Calculated properties

| crystal | symmetry | case | method | remark | result |
|---|---|---|---|---|---|
| Zr$_5$Ge$_4$ | P6$_3$/mcm | neutral H interstitial, Zr-rich environment, 36 atoms per supercell | r2SCAN meta-GGA | - | formation energy E$_f$ 0.01 eV |
| TaMoS4 | P-6m2 | neutral Ta-on-Mo antisite, 24-atom cell, from the pure elements | PET-OMAD-S (machine-learned potential) | doubtful: it includes the strain energy of another functional's geometry | formation energy E$_f$ -0.83 eV |
| Rh$_2$Al$_2$Ge | P-3m1 | - | HSE06 hybrid DFT | - | density of electronic states g(E) within roughly 0.4 eV on either side of the Fermi level 0.326 states/eV per atom |
| Sc3PdO | I4/mcm | (100) surface, 9.0 Å film | HSE06 hybrid DFT | - | computed bandgap 0.00 eV |
| Cs2ScAgF6 | Fm-3m | neutral Ag interstitial, 40-atom cell | r2SCAN meta-GGA | - | total magnetic moment per cell 1 μB; maximum site-projected spin moment 0.113 μB |
| Ag$_2$In | P-62m | In-site Cd (site 1 of 2), 1 in every 9 substituted | GAM | doubtful: the k-mesh, or the interpolation on it, may be too coarse | density of electronic states g(E) within roughly 0.4 eV on either side of the Fermi level 0.251 states/eV per atom |
| Ti2InN | P63/mmc | Ga substituting for In, 1 in 8 | DFT (PBEsol) | - | density of electronic states g(E) within roughly 0.4 eV on either side of the Fermi level 0.508 states/eV per atom |
| niobium disulphide | - | Nb-site vanadium in a sheet, 1 in every 12 substituted | DFT (PBEsol) | - | ΔE$_{sub}$ 0.57 eV |
| Ca$_4$Ir$_4$Ru$_3$Au | P2/m | - | r2SCAN meta-GGA | - | density of electronic states g(E) within roughly 0.4 eV on either side of the Fermi level 0.957 states/eV per atom; shear modulus (VRH average) 48.38 GPa; isotropic Young's modulus in the Voigt–Reuss–Hill (VRH) scheme 131.6 GPa; Hill-averaged Poisson ratio 0.360; longitudinal wave speed c$_L$ in a polycrystal 4.493 km s⁻¹; aggregate shear-wave velocity V$_S$ 2.100 km s⁻¹ |
| Mo$_4$Ge$_3$Si$_5$ | P4mm | Mo-site Nb (site 4 of 4), 1 in every 16 substituted | r²SCAN+D3(BJ)-ATM | - | density of electronic states g(E) within roughly 0.4 eV on either side of the Fermi level 0.173 states/eV per atom |
| Ba$_2$MgAg$_2$ | P4/mbm | Mg-site Al, 1 in every 6 substituted | r2SCAN meta-GGA | - | lattice parameter a 8.541 Å; lattice parameter c 4.577 Å; mean dopant-site bond length (CN = 4) 3.437 Å; volume change per atom -1.055 % |
| Pt$_7$Sn$_3$ | C2/m | - | DFT (PBEsol) | - | volume per atom 16.6 Å³/atom |
| Hg$_4$Zn$_2$Se$_3$Te$_3$ | P3m1 | Zn-site Ga (next to 4 Se), 1 in every 6 substituted | r2SCAN meta-GGA | - | ΔE$_{sub}$ 0.86 eV |
| La2CuSi | R3m | (11-20) surface, 8.4 Å film | r2SCAN meta-GGA | - | mean nearest-neighbour distance 2.675 Å; geometric slab thickness excluding atomic radii 6.836 Å; separation of the closest pair of atoms 2.409 Å |
| α-TiAu | - | Au-site Ag, 1 in every 16 substituted | MS0 | - | density of electronic states g(E) within roughly 0.4 eV on either side of the Fermi level 0.532 states/eV per atom |
| CaAu$_2$GaGe | P4/nmm | neutral antisite Au on the Ca sublattice, 30-atom supercell | HSE06 hybrid DFT | - | density of electronic states g(E) within roughly 0.4 eV on either side of the Fermi level 0.350 states/eV per atom |